Task: estimate the PBEsol result for rubidium sodium magnesium selenide (RbNaMgSe₂) in I4̄m2, tetragonal (remark: without LO-TO splitting).
Answer: ω_max(Γ) 277 cm^-1

Task: estimate the rMS-RPBEl result for iridium tin telluride (IrSnTe₄) in P1̄, triclinic.
Answer: N(E) within ~0.4 eV of EF 0.410 states/eV per atom

Task: estimate the SCAN+rVV10 result for Al₂Y intermetallic in I4/mmm, tetragonal.
Answer: formation energy from the elements -0.3 eV atom⁻¹
When Al2Y (Fd-3m) is measured, the formation enthalpy is -151 kJ/mol (298 K).

Q: What does PBEsol give for potassium barium rhenium oxide (KBa₂ReO₆) in Fm3̄m, cubic?
A: The lowest optical-branch frequency at the BZ center (negative for an imaginary mode) is -169.1 cm^-1, the mean electronic dielectric constant ε∞ is 4.423, the orientationally averaged refractive index in the long-wavelength limit is 2.103 and the birefringence (ne − no) is 0.000.

Q: What does r2SCAN give for cadmium mercury tin sulfide (Cd₂HgSnS₄) in Pmm2, orthorhombic?
A: The average volume per atom is 27 Å³ per atom.

Task: estimate the HSE06 result for lutetium tantalum oxide (LuTaO₄) in Cmc2₁, orthorhombic.
Answer: electron band mass 1.57 m0

Q: What does r2SCAN give for CaPt3Si in I4mm?
A: The phonon resistivity ρph perpendicular to c at T = 300 K is 18.11 μΩ-cm, the phonon contribution to the c-axis resistivity at 300 K is 16.13 μΩ-cm, the electron-phonon coupling strength λ is 0.154 and the mean free path le of conduction electrons at 300 K is 20.05 nm.

Task: estimate the PBEsol result for strontium calcium sulfide (Sr₃CaS₄) in Pm3̄m, cubic.
Answer: formation energy from the elements -2.2 eV atom⁻¹